| compound | functional | result |
|---|---|---|
| Pnma YF₃(010)/Cmce P(010) | r2SCAN+rVV10 with HSE06 band edges | VBM of YF₃ relative to P -6.00 eV; CBM of YF₃ relative to P 3.92 eV |
| I4mm Pb2ZrTiO6(110) [perovskite (100)] on Fd-3m Ge(100) | r2SCAN+rVV10 with HSE06 band edges | VBM of Pb₂ZrTiO₆ relative to Ge -2.81 eV |